Simulation summary

| crystal | space group | system | method | remark | result |
|---|---|---|---|---|---|
| polar orthorhombic HfO2 | Pca2_1, No. 29 | complex of a C dopant on an O site and a Zr dopant on a Hf site, charge -2, at a 4-fold site of O, C1 symmetry, local vibrational mode: the only one | r²SCAN | its lab check passed, but had no case like this | isotope shift of the harmonic wavenumber (¹³C in place of ¹²C at the defect's C) -26.7 cm-1 |
| non-crystalline In–Ga–Zn oxide with [In]:[Ga]:[Zn] = 5:1:3 | - | O atom (bonded to 1 In and 3 Zn; 3.82 Å from the defect) at interstitial H (charge +1; as a hydroxyl; nearest metals In at 2.5 Å, Ga at 2.5 Å, Zn at 2.9 Å, In at 2.9 Å and In at 3.1 Å) | r²SCAN | such values missed their lab check; a learned potential made the glass; includes a lasting rearrangement of the glass | quadrupole coupling C_Q of ¹⁷O 3.56 MHz; field-gradient asymmetry η 0.67 |
| formation of SiHCl2* and Cl* from SiHCl3* on the Ni/Si-terminated NiSi(111) slab with Ni preadsorbed at an areal density of 7.8 nm⁻² | - | A = 1.16 nm² | RPBE//rev-vdW-DF2 | an adsorbed state may be short-lived; only an estimate, as no saddle converged | reverse activation barrier from the separately adsorbed products 1.28 eV |
| In2O3 (Ia-3) with H on 1.04% of the O sites (4.8×10²⁰ cm⁻³) | - | periodic array of neutral dopants, at the undoped r2SCAN lattice, no spin-orbit coupling | r²SCAN | not checked against measurements | shift of the valence band edge on doping (aligned at the host's cores) -0.011 eV; spectral weight kept by the valence band edge 97 %; share of the valence band edge on H 0.0 %; shift of the conduction band edge on doping (aligned at the host's cores) 0.106 eV; spectral weight kept by the conduction band edge 95 %; share of the conduction band edge on H 1.4 % |